Calculated properties

- adsorbed Mg monomer at a type-B step (triangular microfacet) on Al(111): r²SCAN+rVV10 (remark: this method missed its lab check on barriers) diffusion barrier for hops on the terrace above the step 0.064 eV, step-edge diffusion barrier (hopping along the step's foot) 0.290 eV, Ea for step descent by hopping (initial state at the upper step edge) 0.154 eV, step-edge (Ehrlich–Schwoebel) barrier for interlayer hopping, descent saddle minus terrace saddle 0.185 eV, energy barrier for an adatom at the upper step edge to descend by exchange with a step-edge atom 0.066 eV, Ehrlich–Schwöbel barrier via atomic exchange (saddle-point energy at the step minus that on the terrace) 0.098 eV
- single zinc adatom at an A-type step, with its square microfacet, on Au(111): PBEsol (remark: the same calculation in r2SCAN+rVV10 missed its lab check on barriers) diffusion barrier for hops on the terrace above the step 0.119 eV, step-edge diffusion barrier (hopping along the step's foot) 0.548 eV, Ea for step descent by hopping (initial state at the upper step edge) 0.190 eV, step-edge (Ehrlich–Schwoebel) barrier for interlayer hopping, descent saddle minus terrace saddle -0.038 eV, energy barrier for an adatom at the upper step edge to descend by exchange with a step-edge atom 0.126 eV, Ehrlich–Schwöbel barrier via atomic exchange (saddle-point energy at the step minus that on the terrace) -0.103 eV
- adsorbed Zr monomer at a type-B step (triangular microfacet) on Ir(111): r²SCAN+rVV10 (remark: this method missed its lab check on barriers; the program warned about an electronic state) diffusion barrier for hops on the terrace above the step 0.371 eV, Ea for step descent by hopping (initial state at the upper step edge) 0.820 eV, step-edge (Ehrlich–Schwoebel) barrier for interlayer hopping, descent saddle minus terrace saddle 0.604 eV, energy barrier for an adatom at the upper step edge to descend by exchange with a step-edge atom 0.733 eV, Ehrlich–Schwöbel barrier via atomic exchange (saddle-point energy at the step minus that on the terrace) 0.517 eV
- single magnesium adatom at an A-type step, with its square microfacet, on Cu(111): RPBE (remark: the same calculation in r2SCAN+rVV10 missed its lab check on barriers) diffusion barrier for hops on the terrace above the step 0.022 eV, step-edge diffusion barrier (hopping along the step's foot) 0.150 eV, Ea for step descent by hopping (initial state at the upper step edge) 0.374 eV, step-edge (Ehrlich–Schwoebel) barrier for interlayer hopping, descent saddle minus terrace saddle 0.365 eV, energy barrier for an adatom at the upper step edge to descend by exchange with a step-edge atom 0.423 eV, Ehrlich–Schwöbel barrier via atomic exchange (saddle-point energy at the step minus that on the terrace) 0.413 eV
- adsorbed Mo monomer at a type-B step (triangular microfacet) on Pd(111): RPBE (remark: the same calculation in r2SCAN+rVV10 missed its lab check on barriers; the adatom is metastable, as it's lower once it enters or rearranges the surface; functionals disagree on its spin; the slab's magnetism may be an artefact) diffusion barrier for hops on the terrace above the step 0.035 eV, step-edge diffusion barrier (hopping along the step's foot) 0.214 eV, Ea for step descent by hopping (initial state at the upper step edge) 0.867 eV, step-edge (Ehrlich–Schwoebel) barrier for interlayer hopping, descent saddle minus terrace saddle 0.832 eV, energy barrier for an adatom at the upper step edge to descend by exchange with a step-edge atom 0.104 eV, Ehrlich–Schwöbel barrier via atomic exchange (saddle-point energy at the step minus that on the terrace) 0.069 eV